DFT results

Task: estimate the r2SCAN+rVV10 result for the band of the O-H stretch of OH bonded to Hf and Si (one mode per cell) at the reacting site before the step Hf-O-H* + Zr(NMe2)4 → Hf-O-Zr(NMe2)3* + HNMe2 (earlier: HfCl4 binds at O-H and loses Cl as HCl, then H2O replaces the grafted group's Cl with OH, releasing HCl (three times)) on alpha-cristobalite SiO2 (101) surface carrying 4.9 × 10¹⁴ single silanols/cm² (1.6 nm² surface cell) (remark: not checked against measurements).
Answer: integrated IR absorption intensity per cell, polarised along the surface normal 15 km/mol

Task: estimate the RPBE//r2SCAN+rVV10 result for the reaction PH2C(CH3)3(g) → PHC(CH3)3* + H* (dissociative adsorption; PHC(CH3)3 goes to the Si rest atom and H to the Si adatom) at an adatom and the nearest rest atom (bare Si and bare Si) on clean Si(111)-2×2 adatom surface (1.54 nm² supercell) (remark: not checked against measurements).
Answer: reaction energy relative to the separated reactants -1.09 eV

Q: What does DFT-HSE06 give for Mn on Al's site in wurtzite AlN (space group P63mc) (charge +2, spin 1, about C3v symmetry, nucleus: N with 1 Mn at 1.81 Å and 3 Al at 1.97 to 1.98 Å, 1.81 Å from the atom with the most spin)?
A: The p contribution to the site's PAW-sphere spin magnetisation is -0.046 electrons.

Task: estimate the DFT-r2SCAN result for an Y atom occupying a Zr lattice site (YZr) in ZrB2 (zirconium boride) (space group P6/mmm).
Answer: partial charge on yttrium from Bader analysis 1.55 e, Y site moment, m(Y) 0 Bohr magnetons, relaxation volume ΔV_rel 4.5 Å^3, shortest Y-B interatomic distance 2.58 Å and shortest Y-Zr interatomic distance 3.17 Å

Task: estimate the HSE06 on r2SCAN geometries result for an In atom (bonded to 6 O; 2.43 Å from the defect) at an O vacancy holding two H (charge +2; as one H on metal and a hydroxyl; the missing O was bonded to 3 Ga; nearest metals Ga at 1.9 Å, Ga at 2.2 Å, Ga at 2.3 Å, In at 3.5 Å and Ga at 3.7 Å) in amorphous In-Ga oxide (In:Ga = 1:5) (remark: such values missed their lab check, which had only other elements; a learned potential made the glass).
Answer: C_Q (e²qQ/h) of ¹¹⁵In 217 MHz

Q: What does DFT-HSE06 give for interstitial O near the interface of amorphous La2O3 on amorphous SiO2 (4.4 Å into the amorphous La2O3 from interface 1, bonded to 2 La + 1 Si at charge +2, bonded to 2 La + 1 Si at charge -2) (remark: one site in one model; a metastable level; includes a wider rearrangement of the stack; the defect moves or rebonds away from this site; not converged with the cell's size; its depth differs with its charge; this method missed its lab check; includes rebonding)?
A: The vertical charge transition level above the VBM of amorphous La2O3 (charge +1 → 0) is 2.79 eV, the Franck-Condon relaxation energy in charge state 0 after the vertical transition from +1 is 2.07 eV and the offset ΔQ of the potential energy minima in the configuration coordinate diagram, +1/0 is 25.1 amu^½ Å.

Q: What does r2SCAN on HSE06 geometries give for an Au atom occupying a Ge lattice site (AuGe) in argutite (germanium oxide) (charge 0, spin 1/2, about C2h symmetry, nucleus: O with 3 Ge at 1.88 to 1.90 Å, 4.34 Å from the atom with the most spin, mean of 2 alike)?
A: The ¹⁷O quadrupolar coupling constant CQ is 7.93 MHz and the Voronoi spin population of the atom is 0.005 electrons.

Task: estimate the r2SCAN+rVV10//rev-vdW-DF2 result for the reaction cyclo[C(CH)CCHCHCH]* → cyclo[CCCHCHCH]* + CH* on Si-terminated ZrSi2(021) (axes c < a < b) (remark: the same calculation in rev-vdW-DF2 missed its lab check; a much lower path may exist).
Answer: activation energy from the adsorbed reactant 2.10 eV

Task: estimate the DFT-r2SCAN result for a Ga atom (bonded to 4 O; 3.27 Å from the defect) at an O vacancy holding one H (charge -1; as H on metal; the missing O was bonded to 1 In, 1 Ga and 2 Zn; nearest metals Ga at 1.9 Å, Zn at 2.1 Å, In at 2.4 Å, Zn at 2.6 Å and In at 3.3 Å) in amorphous 1:1:4 indium-gallium-zinc oxide (remark: not checked against measurements; a learned potential made the glass; it may ionize in a larger cell; metals trap two of the electrons, and in HSE06 such forms are almost never as stable as charge +1; without the cell's charged background, about 0.2 eV higher per unit of positive charge; with the core hole its sign may differ).
Answer: initial-state Ga 1s core-level binding energy shift relative to the Ga average in the defect-free film -0.29 eV and ΔEB(Ga 1s, initial state) with respect to the same site in the defect-free cell 0.04 eV

Q: What does r2SCAN+rVV10//rev-vdW-DF2 give for atomic I adsorbed on Si-terminated CoSi2(111) precovered with 3.4 (EtCp) per nm² (1.49 nm² cell) (remark: the same calculation in rev-vdW-DF2 missed its lab check on clean surfaces; the layer has a lower arrangement that the search missed)?
A: The E_ads (negative if bound) is -2.35 eV.

Q: What does LAK on r2SCAN geometries give for an In atom (bonded to 6 O; 2.90 Å from the defect) at interstitial H (charge +1; as a hydroxyl; nearest metals Zn at 2.2 Å, In at 2.6 Å, In at 2.7 Å, In at 2.7 Å and In at 2.9 Å) in amorphous In-Zn-O with In:Zn = 1:1 (remark: such values missed their lab check, which had only other elements; a learned potential made the glass; the sign means little, as η is near 1)?
A: The C_Q (e²qQ/h) of ¹¹⁵In is 110 MHz.

Task: estimate the DFT-PBEsol result for diffusion of the Ru_{Nb}-V_{Nb} complex in Nb (niobium metal) (path: the lowest for long-range travel) (remark: this method makes the host too soft in shear; a loosely converged saddle; an unconfirmed saddle; this method missed its lab check).
Answer: migration energy Em at ΔV/V0 = -1.5% (hydrostatic) 1.648 eV, migration energy Em at ΔV/V0 = +1.5% (hydrostatic) 1.618 eV, lowest migration barrier over all orientations under -2% biaxial strain in the (110) plane 1.548 eV, lowest migration barrier over all orientations under +2% biaxial strain in the (110) plane 1.558 eV, migration energy at -1% strain under uniaxial stress along [100], most favorable orientation 1.630 eV and migration energy at +1% strain under uniaxial stress along [100], most favorable orientation 1.629 eV